First-principles data

formula & space group & case & theory & remark & result \\
\hline
amorphous In-Ga-Zn oxide (In:Ga:Zn = 1:3:2) & - & In atom (bonded to 5 O; 3.77 Å from the defect) at an O vacancy holding one H (charge -1; as H on metal; the missing O was bonded to 3 Ga; nearest metals Ga at 1.4 Å, In at 2.1 Å, Zn at 2.4 Å, Ga at 3.3 Å and Ga at 3.4 Å) & r²SCAN & such values missed their lab check, which had only other elements; a learned potential made the glass; metals trap two of the electrons, and in HSE06 such forms are almost never as stable as charge +1 & ¹¹⁵In C_Q -299 MHz; EFG asymmetry parameter η 0.48 \\
amorphous AlN & - & reaction Al-N + NH3 → Al-NH2 + H-N of one molecule with one Al-N bond, lowest found in a search over such bonds & r2SCAN+rVV10 & this method missed its lab check on reaction energies; a learned potential made the glass; the search is unsure in glasses with a metal; the attacked bond doesn't fully break; includes a lasting rearrangement of the glass & ΔE$_{rxn}$ (vs. free molecule + empty glass, negative = favourable) -0.77 eV \\
the reaction H2* + O* → OH* + H* on Si-terminated Mo3Si(110) & - & - & r2SCAN+rVV10//rev-vdW-DF2 & the same calculation in rev-vdW-DF2 missed its lab check & activation barrier from reactants adsorbed at infinite separation 0.50 eV \\
gaseous SeH(SMe)⁻ & - & doublet, anion of: hydrido(methanethiolato)selenium & ωB97X-D3(BJ) & - & vibrational zero-point energy 1.213 eV; lowest harmonic frequency 97 cm-1; harmonic wavenumber of the highest-frequency mode 3111 cm-1 \\
NTa$_2$ & P$\bar{3}$1m, #162 & vacancy-assisted Au migration, substituting for Ta, as a complex with a vacant Ta site & PBEsol on r2SCAN geometries & not checked against measurements; activation energies built on it missed their lab check & E$_m$ in the (001) plane 4.13 eV; upper limit on the migration energy for diffusion in all three dimensions 4.18 eV; energy of the highest solute–vacancy exchange transition state above the lowest-energy solute–vacancy pair 2.06 eV \\
β-Ga2O3 & C2/m & P on O's site, threefold (two tetrahedral Ga neighbors) O site, charge -1, P relaxed off the site & r²SCAN & - & phosphorus–gallium separation (3 closest Ga atoms neighbouring P or its initial position) 2.17 Å; spring constant for stretching between phosphorus and each of the 3 closest gallium atoms adjacent to it or to its initial position 14.0 eV/Å² \\
TiAlN2 & I41/amd & Mo on Ti's site, an ordered alloy & PBEsol on r2SCAN geometries & not checked against measurements & solution energy of Mo relative to bulk Mo and bulk Ti 2.69 eV \\
bare ruthenium(0001) & - & tricarbonyl(trimethylenemethane)ruthenium adsorbed on a full inhibitor layer of acetylacetone (enol) (bound by Hacac → C5H7O2* + ½ H2; 2.5 per nm²), lateral cell area: 1.57 nm² & optB88-vdW//r2SCAN+rVV10 & not checked against measurements & molecular adsorption energy (negative if bound) -0.69 eV \\
β-ZrF4(100) & - & reaction Zr(acac)* + F* + Hacac(g) → Zr(acac)2* + HF(g) at a top Zr atom (originally bonded to 6 F), 1.54 nm² cell & rev-vdW-DF2//r2SCAN+rVV10 & not checked against measurements; crowded by its periodic images & ΔE$_{rxn}$ for the ligand-uptake step -0.13 eV \\
N$_2$H$_4$* → NH$_2$NH* + H* on Ir(111) & - & - & rev-vdW-DF2 & not checked against measurements & reaction energy with each species adsorbed separately -0.33 eV \\
an isolated pair of neutral P and Mo atoms & - & lowest electronic state found, relative to the separate atoms & scalar-relativistic PBE0 & not checked against measurements & interaction energy at a separation of 0.2 Å 11390.0 eV; interaction energy at a separation of 0.25 Å 6972.2 eV; interaction energy at a separation of 0.3 Å 4564.2 eV; interaction energy at a separation of 0.35 Å 3168.3 eV; interaction energy at a separation of 0.4 Å 2277.1 eV; interaction energy at a separation of 0.45 Å 1630.6 eV \\
amorphous InGaZnO$_4$ & - & O atom (bonded to 1 In and 2 Ga; 2.57 Å from the defect) at interstitial H (charge -1; as H on metal; nearest metals Zn at 1.7 Å, Ga at 1.7 Å, Zn at 2.7 Å, Ga at 3.2 Å and Ga at 3.2 Å) & r²SCAN & not checked against measurements; a learned potential made the glass; usually not the lowest form at this charge; without the cell's charged background, about 0.2 eV higher per unit of positive charge; with the core hole its sign may differ & initial-state oxygen 1s core-electron binding energy minus its mean value in the film without defects -0.33 eV; change in the atom's initial-state O 1s binding energy on introducing the defect -0.42 eV \\